{"formula": "TaTi5", "sg": "P6/mmm", "xc": "PET-OMat-S (machine-learned potential)", "energy of formation [eV/atom]": 0.0}